* a-InGaZnO₄ model prepared by cooling at 270 K/ps, O atom (bonded to 2 In and 2 Zn; 3.23 Å from the defect) at an O vacancy holding two H (charge +2; as one H on metal and a hydroxyl; the missing O was bonded to 2 Ga and 1 Zn; nearest metals Ga at 1.8 Å, Zn at 1.9 Å, Ga at 2.4 Å, In at 2.8 Å and Zn at 3.6 Å): r²SCAN (remark: such values missed their lab check; a learned potential made the glass; includes a lasting rearrangement of the glass) ¹⁷O quadrupolar coupling constant C_Q -2.40 MHz, asymmetry η_Q of the quadrupole coupling tensor 0.17